r²SCAN ΔSCF gives Ge on Si's site next to a vacancy of Si in α-quartz SiO2 in P3221 (charge 0, atom: Ge with 4 O at 1.72 to 1.81 Å, part of the defect) (remark: such values missed their lab check) a Ge 2p core-level shift with respect to Ge_Si in the 0 charge state of 0.26 eV, an initial-state component of the Ge 2p XPS chemical shift, referenced to germanium substituting for silicon in the 0 charge state of 0.38 eV and a final-state contribution to the Ge 2p core-level shift relative to Ge on the Si site in charge state 0 of -0.12 eV.